Crystal & Space group & Case & Method & Energy of substitution [eV] \\
\hline
trigonal ReMoS$_{2}$Te$_{2}$ & P3m1 & Bi$_{Te}$ center (next to 3 Re), substituted fraction x = 1/8 & PBE+D3(BJ) & -0.12 \\
MnP-type NiSi & Pnma & As substituting for Si, 1 in 16 & PET-OMat-S (machine-learned potential) & 0.66 \\